Computed values

Q: What does r²SCAN give for K3Gd(BH4)6 (space group P21/c)?
A: The mean Bader charge (K) is 0.88 e, the mean Bader charge (Gd) is 2.07 e, the mean Bader charge (B) is 1.79 e and the mean Bader charge (H) is -0.65 e.

Task: estimate the r²SCAN result for Sr2Zn3InGa4 (space group P-4m2).
Answer: mean Bader charge (Sr) 1.36 e, mean Bader charge (Zn) -0.29 e, mean Bader charge (In) -0.10 e and mean Bader charge (Ga) -0.44 e